First-principles data

BaBi2Al2O7 in R32 by ωB97X => calculated band gap 9.2 eV
monoclinic Rb$_{2}$SnSeTe in P2$_{1}$/m by HSE06 hybrid DFT => calculated band gap 1.3 eV